{"formula": "cubic aluminum", "sg": "Fm3̄m, cubic", "case": "substitutional-interstitial W-N pair (W on the Al site), cell with 108 lattice sites, defect–defect distance 3.50 Å, 2 bridging host atoms, N 4-fold coordinated to Al", "xc": "r2SCAN", "shortest N-Al distance [Å]": 1.82}
{"formula": "interstitial N at the Σ7 (321)[-111] symmetric tilt grain boundary in CsCl-type RuAl", "case": "areal solute density 3.0 atoms/nm²", "xc": "r2SCAN", "shortest N-Al distance [Å]": 1.99, "shortest N-Ru distance [Å]": 2.00, "Bader charge of the N solute [e]": -1.58, "expansion normal to the boundary, relative to the clean one [Å]": 0.21}